DFT results

Task: estimate the r²SCAN result for In at a Σ = 13 (510)[001] symmetric tilt GB in body-centred cubic Mo (solute on the most highly compressed Mo site, 0.76 nm² of boundary per solute atom) (remark: this method missed its lab check).
Answer: segregation energy ΔE_seg from a bulk Mo substitutional site (negative if bound) 0.10 eV

Q: What does RPBE+D4 give for Ti at the coincidence interface of Mo(110) with two sheets of graphene (one solute atom per 1.12 nm², matched at 16:22 surface cells, rotated by 6.2°, graphene strained by -0.1% and -2.6%) (remark: not checked against measurements; an idealized interface, with no sites tried inside the graphene; its dispersion energy is unsure; its electronic state is unsure)?
A: The segregation energy at the preferred site with respect to the substitutional position in bulk Mo (negative = exothermic) is -0.19 eV.

Q: What does r²SCAN give for Ni at the Mo(110)/Si-terminated 3C-SiC(111) coincidence interface (solute coverage 1 atom per 0.84 nm², 6:5 coincidence cell, 19.5° rotation, SiC strained 2.3% and 0.2%) (remark: not checked against measurements; an idealized interface, with no sites tried inside the SiC)?
A: The segregation energy at the preferred site with respect to the substitutional position in bulk Mo (negative = exothermic) is -0.79 eV.

Task: estimate the RPBE result for interfacial Sc in the Mo(110)/Al2O3(0001) coincidence interface (alpha polymorph of Al2O3, Al-terminated) (solute coverage 1 atom per 0.77 nm², 11:4 coincidence cell, 7.1° rotation, Al2O3 strained 2.4% and -3.9%) (remark: not checked against measurements; an idealized interface, with no sites tried inside the Al2O3; the cell's two interfaces act on each other across the thin layer).
Answer: segregation energy at the preferred site with respect to the substitutional position in bulk Mo (negative = exothermic) -2.56 eV

Task: estimate the r²SCAN result for interfacial Ru in the Mo(110)/N-TiN(111) coincidence interface (N-terminated TiN) (most compressed Mo site, solute density 1/0.98 nm⁻², coincidence cell 14:13, twist 0.8°, ε(TiN) = 0.2%, -2.7%) (remark: not checked against measurements; an idealized interface, with no sites tried inside the TiN).
Answer: segregation energy ΔE_seg from a bulk Mo substitutional site (negative if bound) 0.49 eV

Task: estimate the r²SCAN result for Pd segregant at the O-terminated Mo(110)/SiO2(0001) coincidence interface (SiO2 as α-quartz) (most compressed Mo site, solute density 1/1.19 nm⁻², coincidence cell 17:6, twist 4.7°, ε(SiO2) = -0.9%, -4.3%) (remark: not checked against measurements; an idealized interface, with no sites tried inside the SiO2; the partner has distorted).
Answer: segregation energy ΔE_seg from a bulk Mo substitutional site (negative if bound) -0.71 eV

Task: estimate the r²SCAN result for Pd at the coincidence interface of Mo(110) with bcc Ta(110) (substituting on the most open Mo site, one solute atom per 0.63 nm², matched at 9:8 surface cells, rotated by 19.5°, Ta strained by 1.1% and 1.1%) (remark: not checked against measurements; an idealized interface, with no sites tried inside the Ta; an atom of the conductor has entered the other material).
Answer: segregation energy ΔE_seg from a bulk Mo substitutional site (negative if bound) -1.14 eV

Q: What does r²SCAN give for Re at the coincidence boundary between Mo (110) and hexagonal wurtzite AlN (000-1) terminated by N (most compressed Mo site, solute density 1/0.84 nm⁻², coincidence cell 6:5, twist 19.5°, ε(AlN) = 1.4%, -0.6%) (remark: not checked against measurements; an idealized interface, with no sites tried inside the AlN)?
A: The segregation energy ΔE_seg from a bulk Mo substitutional site (negative if bound) is 0.40 eV.